Calculated properties

Compound; Space group; Theory; Result
FePt2Ag; P4/mmm, No. 123; DFT (LDA); atomic orbital magnetic moment (most magnetic element) 0.075 Bohr magnetons
RhNi6Cu; P4/mmm, No. 123; PET-OMat-S (machine-learned potential); "C44 125.2 GPa; Poisson's ratio from the Hill-averaged bulk and shear moduli 0.306; aggregate compressional wave velocity VP 5.724 km/s; polycrystalline transverse sound velocity 3.028 km/s; Debye temperature derived from elastic moduli 448.1 K"
In4AsSb3; Pmm2, No. 25; HSE12; computed band-gap energy 0.35 eV
Mg2HgZn2Te5; I-4m2, No. 119; DFT-r2SCAN; "D_calc 5.296 g cm⁻³; mean nearest-neighbour (NN) spacing 2.721 Å; length of lattice vector a 4.475 Å; lattice constant c 31.87 Å; average distance from the Te site to its 4 nearest neighbors 2.749 Å"